Calculated properties

r2SCAN gives a sheet of RhBr3 (space group C2/m) (4 layers) an ionisation energy of 6.30 eV.
vdW-DF-cx predicts that a neutral Co vacancy (next to 12 Co) in Co4Cu (space group I4/mmm) (25-atom cell) has a density of states within about 0.4 eV of the Fermi energy of 1.196 states/eV per atom, a spin polarization around the Fermi energy of -65.73 %, a total spin magnetic moment of the cell of 30.71 μB and a max. atomic spin moment ms of 1.677 μB.
r2SCAN+SOC predicts that the (001) AgZn₄ surface (space group C2/m, no. 12) (5.5 Å thick layer) (remark: doubtful: it includes the strain energy of another functional's geometry) has a surface formation energy of 0.98 J/m^2.
r2SCAN predicts that Cd₂Zn₂S₃Te (space group R3m, no. 160) has a lattice parameter a of 4.076 Å and a unit-cell parameter c of 40.84 Å.